1. tetragonal (P42/nmc) Hf0.5Zr0.5O2 with Ni on 9.38% of the cation sites and compensating vacancies on 4.69% of the O sites, stress-free, one quasi-random Zr15Hf14Ni3O61 cell: r²SCAN (remark: not checked against measurements; the tetragonal cell is distorted, and is tetragonal only on average) shortest cell edge in the pseudocubic setting 5.065 Å, intermediate pseudocubic lattice constant 5.068 Å, longest pseudocubic lattice constant 5.140 Å
2. amorphous In-Ga oxide (In:Ga = 1:5), Ga atom (bonded to 5 O; 2.35 Å from the defect) at interstitial H (charge +1; as a hydroxyl; nearest metals Ga at 2.4 Å, Ga at 2.5 Å, In at 2.7 Å, Ga at 2.8 Å and Ga at 3.0 Å): r²SCAN (remark: such values missed their lab check; a learned potential made the glass) ⁷¹Ga quadrupolar coupling constant C_Q 7.5 MHz, η (EFG) 0.64
3. an isolated pair of neutral Y and Bi atoms, lowest electronic state found, relative to the separate atoms: scalar-relativistic CCSD(T) (remark: not checked against measurements; lacks spin-orbit coupling, which matters here; less sure, as one determinant describes the pair poorly) interaction energy at a separation of 1.8 Å 13.87 eV
4. Ge-H bond breaking on germanium with H2O as the attacking species (GeH(GeH3)2-H cluster, aq.), no further explicit waters, etchant at 1 mol/L, direct path with no adduct: PBE0-D3(BJ)/SMD//B3LYP-D4 (remark: this method missed its lab check; ωB97M-V's barriers for Ge and SiGe are far above those from measured etch rates) activation free energy at 25 °C (largest rise from the reactants or any earlier minimum) 206.0 kJ/mol, log10 of the Eyring rate constant per bond (s⁻¹) in pure water at 25 °C -23.3
5. scission of AlH3F* into AlH3* and F* on γ-TiAl(110) terminated by Al: r2SCAN+rVV10//rev-vdW-DF2 (remark: the same calculation in rev-vdW-DF2 missed its lab check; a bond is so stretched that an adsorbate may be little more than its pieces; the barrier may be far too high, as the path may not begin at the reactant's lowest pose; the slab's lower magnetic state isn't used) Ea from the adsorbed reactant 1.13 eV
6. zinc-blende ZnSe (space group F-43m), Ag on Zn's site: HSE (remark: less sure for a partly filled d or f shell; the host's gap may be too narrow) (0/-1) charge transition level above the VBM 0.48 eV, (0/-1) charge transition level below the CBM 1.94 eV; vs measured: ZnSe (F-43m): defect level above the valence band 430 meV, or 0.43 eV (for Ag, acceptor)
7. amorphous Ga-Zn mixed oxide with a molar Ga-to-Zn ratio of 1:5, 10 O atoms (those within 4 Å of the defect) at an O vacancy holding one H (charge +1; as H on metal; the missing O was bonded to 4 Zn; nearest metals Zn at 1.7 Å, Zn at 2.1 Å, Zn at 2.7 Å, Zn at 2.7 Å and Ga at 3.2 Å): r²SCAN (remark: not checked against measurements; a learned potential made the glass; without the cell's charged background, about 0.2 eV higher per unit of positive charge) average initial-state O 1s BE shift vs. the same atoms in the defect-free cell 0.04 eV
8. amorphous InGaZnO4 (a-InGaZnO4), In atom (with a share of the trapped electrons; neighbours O at 2.10, 2.10, 2.20, 2.29 and 2.42 Å; nearest metal Ga at 3.16 Å; 2.12 Å from the defect) at an O vacancy (charge 0; the missing O was bonded to 1 In, 1 Ga and 1 Zn; nearest metals Ga at 1.8 Å, In at 2.1 Å, Zn at 2.4 Å, Ga at 2.8 Å and Ga at 3.2 Å): HSE06 on r2SCAN geometries (remark: such values missed their lab check, which had only other elements; a learned potential made the glass; it may ionize in a larger cell; the sign means little, as η is near 1) ¹¹⁵In nuclear quadrupole coupling constant (C_Q) -264 MHz, η (EFG) 0.90